Calculated properties

According to r2SCAN, cubic Rh (No. 225) (shear plane (001), shear direction [100], remaining stresses zero) has a distance between the Rh-Rh neighbours that the load stretches most (at 0% shear strain) of 2.687 Å, a distance between the Rh-Rh neighbours that the load stretches most (at 1.4% shear strain) of 2.707 Å, a distance between the Rh-Rh neighbours that the load stretches most (at 3.5% shear strain) of 2.738 Å, a distance between the Rh-Rh neighbours that the load stretches most (at 7% shear strain) of 2.796 Å, a distance between the Rh-Rh neighbours that the load stretches most (at 10.5% shear strain) of 2.865 Å and a distance between the Rh-Rh neighbours that the load stretches most (at 12.2% shear strain) of 2.903 Å.

According to r2SCAN, cubic RhAl (No. 221) (shear plane (112), shear direction [-1-11], remaining stresses zero) has a distance between the Rh-Rh neighbours that the load stretches most (at 17.5% shear strain) of 3.297 Å, a distance between the Rh-Rh neighbours that the load stretches most (at 21% shear strain) of 3.361 Å, a distance between the Rh-Rh neighbours that the load stretches most (at 24.5% shear strain) of 3.423 Å, a distance between the Rh-Rh neighbours that the load stretches most (at 28% shear strain) of 3.483 Å, a distance between the Rh-Rh neighbours that the load stretches most (at 31.5% shear strain) of 3.539 Å and a distance between the Rh-Rh neighbours that the load stretches most (at 35% shear strain) of 3.592 Å.